Computed values

Task: estimate the r2SCAN+rVV10 result for monoclinic aluminium niobate.
Answer: electron effective mass 1.52 mₑ

Q: What does band alignment in G0W0 (on r2SCAN's bands) give for a (111)-oriented Y3ScO6 surface (Ia-3)?
A: The E_vac − E_VBM (G0W0, lowest-energy surface) is 7.48 eV and the electron affinity χ of the lowest-energy surface from G_0W_0 is 1.53 eV.

Task: estimate the the study of doping limits (r2SCAN, against HSE06's band edges) result for n = 2 Ruddlesden–Popper Sr3Ti2O7.
Answer: p-type Fermi level limit above E_v 1.29 eV

Task: estimate the r2SCAN result for Sr6Si2O (P2_1/c).
Answer: net magnetic moment μ 0.00 μ_B/atom

Task: estimate the HSE06+D3 result for SbB31N32 (Imm2).
Answer: mean atomic volume 9.2 Å³/atom

Q: What does HSE06 give for Ca2ZnAs2 (Ibam)?
A: The computed minimum direct band gap is 1.33 eV and the computed electronic band gap E_g with SOC included is 0.84 eV.

Q: What does r2SCAN+rVV10 give for Hg3Cd8OsTe12 (P1)?
A: The mean atomic volume is 33.9 Å³/atom.

Q: What does r2SCAN give for Ga8GeSi7O28 (P1)?
A: The shear modulus G is 68 GPa and the elastic modulus is 174 GPa.

Task: estimate the r2SCAN result for a (201)-oriented Th2HgPb5 surface (Pbam).
Answer: surface energy γ 0.57 J m-2

Q: What does r2SCAN give for Pd17In4Se4 (I4/m)?
A: The E_f is -0.43 eV per atom.

Task: estimate the RPBE result for a (001)-oriented Ni2Al3 surface (I4/mmm) (slab: large).
Answer: RPBE adsorption energy of H -0.42 eV

Task: estimate the r2SCAN result for cubic perovskite BaNpO3.
Answer: density 8.05 g cm⁻³, formation energy ΔE_cp relative to the most competing phases 44 meV/atom and cohesive energy per atom 6.37 eV per atom

Q: What does r2SCAN give for Sc10In3Te3 (P-62m)?
A: The E_f is -0.74 eV per atom.

Q: What does r2SCAN give for a (110)-oriented Ni4Ga3Si surface (Im-3m) (remark: on the NiGa side of (110), next to Ni)?
A: The E_a(H2(g) dissociative adsorption, r2SCAN) is 0.392 eV, the r²SCAN transition state energy for dissociative chemisorption of H2 is 0.39 eV and the r2SCAN dissociative adsorption energy of H2 (adjacent fragments) is -0.08 eV.

Q: What does r2SCAN give for Zr12V12BC17 (C2/m) (non-spin-polarized)?
A: The E_f is -0.79 eV per atom.

Q: What does r2SCANh give for ZnMn2Se4 (Fd-3m)?
A: The net magnetic moment μ is 1.14 μ_B/atom.

Task: estimate the r2SCAN result for Sr2Ge2Bi (P4/mbm).
Answer: shear modulus G 28 GPa and elastic modulus 69 GPa

Task: estimate the r2SCAN result for ThCu2Al5 (Immm).
Answer: current spin polarization P (majority minus minority) 0.00 %, smallest unscreened plasma frequency for any polarisation direction 4.09 eV, ω_p (maximum over directions) 4.45 eV, ρλ product 17.3 10⁻¹⁶ Ω m², minimum ρλ over the transport axes 16.4 10⁻¹⁶ Ω m² and ρλ along the worst axis 18.9 10⁻¹⁶ Ω m²

Task: estimate the r2SCAN result for the v(Y)^0 defect in scheelite-type yttrium orthovanadate.
Answer: vacancy-induced change in total magnetic moment 1 Bohr magnetons

Q: What does HSE06 give for CaO3 (Aea2)?
A: The computed minimum direct band gap is 4.68 eV.

Task: estimate the the study of adsorption in BEEF-vdW (on RPBE's structures) result for a (001)-oriented Hf3Ni5 surface (Cmcm).
Answer: Bayesian error estimate σ for the adsorption energy of hydrogen (BEEF-vdW) 0.08 eV, standard deviation σ_BEEF of the binding energy of adsorbed OH 0.23 eV and σ_BEEF-vdW(ΔE_ads(H) − ΔE_ads(OH)) 0.26 eV

Q: What does r2SCAN, against HSE06's band edges give for the Na(Hg) defect in Mg3HgS4 (P-43m)?
A: The acceptor ionization energy is 0.91 eV, the deepest defect level measured from the nearest band edge is 0.91 eV, the defect emission peak energy is 1.49 eV and the defect capture barrier E_b (classical) is 0.95 eV.

Q: What does DD-RSH-CAM with spin-orbit coupling give for AgBiO2 (P2_1/m)?
A: The computed DD-RSH-CAM E_g(min. direct) − E_g(fundamental) is 0.46 eV.

Q: What does r2SCAN+rVV10 give for Ba4Hf3S10 (I4/mmm)?
A: The density is 5.35 g cm⁻³, the formation energy ΔE_cp relative to the most competing phases is 10 meV/atom and the cohesive energy per atom is 5.71 eV per atom.